- HgSbAs(11-20) surface (space group #160), 7.8-Å-thick slab: DFT-PBEsol conduction band minimum below the vacuum level 4.1 eV
- Ga2Al2PSb2As (space group Pmm2): GAM (remark: doubtful: the gap is so narrow that the bands may be inverted) electron band mass 0.15 m₀
- Y3GeTe2 (space group #12), P-on-Te substitution (site 1 of 3), substitution level 1/12: hybrid DFT (HSE06) substitution energy -0.6 eV
- CoNi3Cu4 (space group P-4m2), Fe substituting for Co, 1 in 4: BEEF-vdW (remark: doubtful: it includes the strain energy of another functional's geometry) substitution energy -0.3 eV
- SnSi3(010) surface (space group #44), 13.2 Å thick hydrogen-passivated film: N12-SX conduction band minimum below the vacuum level 3.5 eV
- Rb2LiRhBr6(10-10) surface (space group #164), 6.3-Å-thick slab: TM (remark: doubtful: it includes the strain energy of another functional's geometry) surface energy σ 0.1 J/m²
- VMo2NbSe8 (space group #187), As-on-Se substitution (site 4 of 4), substitution level 1/24: rVV10 (remark: doubtful) average DOS within approximately ±0.4 eV of the Fermi level 0.377 states/eV per atom, spin polarization around the Fermi energy -11.45 %, total spin moment m_s of the cell 2.801 Bohr magnetons
- FeCoNi3(110) surface (space group #107), 6.9-Å-thick slab: r²SCAN+rVV10 average DOS within approximately ±0.2 eV of the Fermi level 0.929 states/eV per atom, spin polarization around the Fermi energy -65.73 %, largest atomic spin magnetic moment 3.240 Bohr magnetons
- CaIrIn4 (space group Pmma): DFT-PBEsol average DOS within approximately ±0.4 eV of the Fermi level 0.263 states/eV per atom
- WMoGe2Si2(010) surface (space group #38), 4.6-Å-thick slab: DFT (r2SCAN) (remark: doubtful) average DOS within approximately ±0.2 eV of the Fermi level 0.572 states/eV per atom
- Y2Pt3CuGe4 (space group #115), neutral Pt-site vacancy (4-fold site), 30-atom host supercell: DFT-PBEsol average DOS within approximately ±0.4 eV of the Fermi level 0.441 states/eV per atom
- Sc10Sb3Te3 (space group #189), I-on-Te substitution, substitution level 1/6: DFT (r2SCAN) lattice constant a 8.498 Å, length of lattice vector c 5.841 Å, average nearest-neighbor distance at the 11-coordinate dopant site 3.137 Å, atomic volume change ΔΩ/Ω_0 0.291 %
- Mg2NiO4 (space group #74), Au-on-Ni substitution, substitution level 1/8: r²SCAN+rVV10 total spin moment m_s of the cell 1 Bohr magnetons, largest atomic spin magnetic moment 0.513 Bohr magnetons
- Mo4W2Si3 (space group #5): AM05 average DOS within approximately ±0.4 eV of the Fermi level 0.498 states/eV per atom
- La3Pt4Ge4 (space group Immm), neutral Ge vacancy (3-fold site), 33-atom cell, from the pure elements: hybrid DFT (HSE06) (remark: doubtful: it includes the strain energy of another functional's geometry) defect formation enthalpy ΔH_f 2.4 eV
- copper zinc tin selenide (space group #121), Pt-on-Sn substitution, substitution level 1/4: hybrid DFT (HSE06) (remark: doubtful: it includes the strain energy of another functional's geometry) substitution energy 2.3 eV
- ZrNb2V3Ir2 (space group #5): DFT (r2SCAN) crystal density 10.74 g/cm^3, ⟨d_NN⟩ 2.555 Å, lattice constant a 7.087 Å, lattice constant b 7.077 Å, length of lattice vector c 5.019 Å, lattice parameter β (conventional cell) 90.03 degrees
- Pt2Pd2Ni5 (space group #12): DFT-PBEsol formation energy from the elements 0.0 eV per atom
- InGaAl2P4 (space group #121), neutral P-site vacancy, relative to the pure elements, supercell of 40 atoms: hybrid DFT (HSE06) (remark: doubtful: it includes the strain energy of another functional's geometry) defect formation enthalpy ΔH_f 4.1 eV
- La4Co2Zn2Cd (space group #10): MS1 (remark: doubtful: it includes the strain energy of another functional's geometry) formation energy from the elements -0.2 eV per atom
- MnMoPtNi (space group #47): DFT (r2SCAN) (remark: doubtful) calculated E_g 0.0 eV
- IrCoGa2 (space group P4/mmm): DFT-PBEsol (remark: without LO-TO splitting) highest-frequency Γ mode without LO–TO splitting 265 cm⁻¹
- In4Al2P3As3 (space group #25): hybrid DFT (HSE06) calculated largest spacing between adjacent energy levels near the Fermi level 1.443 eV, calculated highest occupied to lowest unoccupied eigenvalue gap 1.443 eV
- Ti2TaMn (space group #123): MACE-MPA-0 (machine-learned potential) (remark: without LO-TO splitting) highest-frequency Γ mode without LO–TO splitting 253 cm⁻¹